DFT results

HSE06 predicts that As5 In6 P1 (P31m) (remark: doubtful: it includes the strain energy of another functional's geometry) has an E_mix (ref. InP and InAs, both P63mc) of 1.566 meV atom⁻¹.
r²SCAN+D3(BJ) gives As1 In6 P5 (P31m) (remark: doubtful: it includes the strain energy of another functional's geometry) an E_mix (ref. InP and InAs, both P63mc) of 1.709 meV atom⁻¹.